First-principles data

According to r²SCAN+rVV10 with HSE06 band edges, Pbam PbZrO3(011) on P21/c Pb2O3(10-2) has a valence offset (film less substrate) of 0.06 eV and a conduction offset (film less substrate) of 1.60 eV.
According to r²SCAN+rVV10 with dielectric-dependent hybrid r²SCAN band edges, P-4m2 Ga2AsP(112) [zincblende (110)] on I-42d ZnSnP2(110), fit 3 (remark: not checked against measurements) has a valence offset (film less substrate) of 0.11 eV and a conduction offset (film less substrate) of 0.18 eV.
At the r²SCAN+rVV10 with HSE06 band edges level, Fm-3m Xe(111) on C2/c Ta2O5(100) shows a valence offset (film less substrate) of 0.84 eV and a conduction offset (film less substrate) of 3.12 eV.
According to r²SCAN+rVV10 with HSE06 band edges, monoclinic SrAl4O7(001)/chalcopyrite CuInTe2(110) has a valence offset (film less substrate) of -2.99 eV and a conduction offset (film less substrate) of 1.77 eV.
At the r²SCAN+rVV10 with HSE06 band edges level, orthorhombic Ag2SO4(001)/rhombohedral GeSb2Te4(0001) shows a valence offset (film less substrate) of -1.60 eV.
At the r²SCAN+rVV10 with HSE06 band edges level, hexagonal MoTe2(0001)/cuprite Cu2O(111) shows a valence offset (film less substrate) of 0.04 eV and a conduction offset (film less substrate) of -0.71 eV.
At the r²SCAN+rVV10 with HSE06 band edges level, tetragonal InGaSb2(001) [zincblende (100)]/chalcopyrite CuInTe2(001), lattice match 3 (remark: not checked against measurements) shows a valence offset (film less substrate) of 0.15 eV and a conduction offset (film less substrate) of -0.57 eV.
At the r²SCAN+rVV10 level, F-43m AlAs(110) on I-42d ZnSnAs2(110), fit 4 (remark: this method missed its lab check) shows a valence offset (film less substrate) of -0.71 eV and a conduction offset (film less substrate) of 0.68 eV.